Compound	Space group	Theory	Formation energy from the elements [eV atom⁻¹]
CsFSrTe	P4/nmm, no. 129	PBEsol	-2.0